Calculated properties

Q: What does DFT-PBE give for Ag3Cu3Sn2 (Pm) ((100) biaxial strain, ε = +1%)?
A: The d_max from Sn to its first coordination shell is 3.045 Å and the strain along the (100) plane normal is -1.516 %.